Calculated properties

## [WO<sub>3</sub>(C<sub>2</sub>H<sub>4</sub>NO<sub>2</sub>)(C<sub>2</sub>H<sub>5</sub>NO<sub>2</sub>)]- (solvent: water), distorted octahedral, singlet, ligand bound by 1 amine N and 2 carboxyl O, protonated at amine N; ligand, in any protonation state: glycinate
B3LYP-D4/C-PCM with no outer waters results
bond length r(N-H) at the H bearing the most positive charge: 1.027 Å
vibrational ZPE: 424.7 kJ mol⁻¹
CN_W: 6

## [Au(C<sub>3</sub>H<sub>4</sub>N<sub>2</sub>)<sub>2</sub>]+ in water, linear, singlet, ligand bound by 2 ring N, protonated at ring N ×2; ligand, in any protonation state: imidazole
B3LYP-D4/C-PCM with no outer waters results
bond length r(N-H) at the H bearing the most positive charge: 1.019 Å
vibrational ZPE: 387.0 kJ mol⁻¹
CN_Au: 2